r2SCAN predicts that a v_Ga^0 center in Ga1 Ge7 Ti4 in C2, No. 5 (48-atom supercell) has an electronic density of states near the Fermi level (within about 0.4 eV) of 0.344 states/eV per atom.
MACE-MPA-0 (machine-learned potential) gives Co5Ga in C2/m a mean atomic volume of 11 Å³/atom.
PET-MAD-S 1.6 (machine-learned potential) predicts that Ti4RhPd in P4/mmm (remark: without LO-TO splitting) has a highest phonon wavenumber at q = 0 (without LO–TO splitting) of 324 1/cm.
r2SCAN predicts that a Se_S center in As1 Co1 S1 in Pmn21, No. 31 (substitution level 1/8) has an electronic density of states near the Fermi level (within about 0.4 eV) of 0.091 states/eV per atom.